Computed values

formula & system & method & remark & log10[k(250 °C)/s⁻¹] for the adsorbed precursor state reacting \\
\hline
amorphous HfO2 with 6.7 OH/nm² after O-H* + Ru(cymene)(chd) → O-Ru(cymene)(chd·H)* & reaction Ru(cymene)(chd·H)* + H2 → Ru(chd·H)(H2)* + cymene (with the co-reactant's H-H bond parted), 1.19 nm² surface unit cell, gas-phase pressure of 10 Pa & transition-state theory on ωB97M-V//r2SCAN+rVV10 & not checked against measurements; a lower path may exist; a structure isn't fully relaxed; crowded by its periodic images; one patch of a glass that a learned potential made; the saddle may be that of another motion; with estimated vibrations & -0.7 \\
amorphous SiO2 with 4.1 OH per 100 Å² of surface & reaction O-[C3H9Si]* + NiCp2 → O-Ni(C5H5)* + [C3H9Si]C5H5 (NiCp2 = bis(cyclopentadienyl)nickel) at a full inhibitor layer of (dimethylamino)trimethylsilane (bound by SiMe3(NMe2) + H* → SiC3H9* + C2H7N; 2.8 per nm²), less one molecule per cell,, 1.45 nm² surface unit cell, gas-phase pressure of 10 Pa & transition-state theory on ωB97M-V//r2SCAN+rVV10 & not checked against measurements; a higher saddle may lie on the way; an unconfirmed saddle; one patch of a glass that a learned potential made; the slab has a lower form; with estimated vibrations & -20.6 \\
clean (0001) facet of Ru & reaction [C6H15O3Si]* + HfCp2Me2 → Me* + [C6H15O3Si]Hf(C5H5)2Me* (HfCp2Me2 = bis(cyclopentadienyl)dimethylhafnium) at a full inhibitor layer of trimethoxy(propyl)silane (bound by Si(nPr)(OMe)3 → SiC6H15O3* + ½ H2; 1.9 per nm²), 1.57 nm² surface unit cell, gas-phase pressure of 10 Pa & transition-state theory on optB88-vdW//r2SCAN+rVV10 & not checked against measurements; an unconfirmed saddle; with estimated vibrations & -0.8 \\
clean (111) facet of Cu & reaction Hf(NMe2)4 → Hf(NMe2)3* + NMe2* (Hf(NMe2)4 = tetrakis(dimethylamido)hafnium) at a full inhibitor layer of butyltrihydroxysilane (bound by Si(nBu)(OH)3 → SiC4H11O3* + ½ H2; 5.4 per nm²), 1.48 nm² surface unit cell, gas-phase pressure of 10 Pa & transition-state theory on optB88-vdW//r2SCAN+rVV10 & not checked against measurements; a surface atom is drawn up, over an unknown barrier; from a constrained structure, not a true saddle; its electronic state is in doubt; the reference layer relaxed to a lower form; with estimated vibrations & -24.3 \\